Calculated properties

1. orthorhombic H2NbSc in Pmmm, no. 47: r2SCAN (remark: doubtful: it includes the strain energy of another functional's geometry) E_f -0.36 eV per atom
2. orthorhombic Se2Zr in Pca21, no. 29: rVV10 E_f -1.20 eV per atom
3. ZrW3O8 in P1: PBE (remark: doubtful: it includes the strain energy of another functional's geometry) E_f -1.96 eV per atom
4. monoclinic Co3Ge4Pd in Pm, no. 6: PBEsol E_f -0.34 eV per atom
5. monoclinic ordered Sc0.75In0.25N in C2/m, no. 12, C2/m order with 46% unlike pairs: PET-MAD-S 1.6 (machine-learned potential) E_f -1.64 eV per atom
6. NbSnS4 in P-6m2: PET-OMat-S (machine-learned potential) (remark: doubtful: it includes the strain energy of another functional's geometry) E_f -0.51 eV per atom
7. Ti3HfCN3 in R3m: r2SCAN E_f -1.71 eV per atom
8. rhombohedral ordered AlAs0.5Sb0.5 in R3m, no. 160: PET-OMAD-S (machine-learned potential) E_f -0.24 eV per atom
9. tetragonal Al2LaO6Y in I-42m, no. 121: LDA (remark: doubtful: it includes the strain energy of another functional's geometry) E_f -3.71 eV per atom
10. LiAlS2 in Pmmm: PBE E_f -0.90 eV per atom
11. tetragonal AgTh2 in I4/mcm, no. 140: SevenNet-0 (machine-learned potential) E_f -0.08 eV per atom
12. MgCuO2 in P3m1: MACE-MPA-0 (machine-learned potential) E_f -1.64 eV per atom
13. tetragonal AsPt2 in P4/nmm, no. 129: SevenNet-l3i5 (machine-learned potential) (remark: doubtful: it relaxed to a cell whose proportions differ from the given one's by over 8%) E_f -0.06 eV per atom
14. orthorhombic PdSi2Ti in Pmc21, no. 26: r2SCAN E_f -0.48 eV per atom
15. tetragonal ordered W0.5Mo0.5S3 in P4/mmm, no. 123: LDA E_f -0.22 eV per atom
16. trigonal Ce2S6Zr in P-3m1, no. 164: PBEsol E_f -1.68 eV per atom